| crystal | symmetry | method | range-separation parameter μ [Å⁻¹] |
|---|---|---|---|
| hexagonal YGaO3 | P63cm | a fit to the RPA's screening (on r²SCAN's bands) | 1.43 |
| CaGe$_{4}$O$_{9}$ | C2 | a fit to the RPA's screening (on r²SCAN's bands) | 1.41 |